Simulation summary

* Al4 Cu1 Ni1 Pt2 in Pmmm, #47: HSE ΔH_f -0.80 eV atom⁻¹
* Rh2 Zn1 in I4/mmm, #139: r²SCAN cell volume per atom 13.7 Å3/atom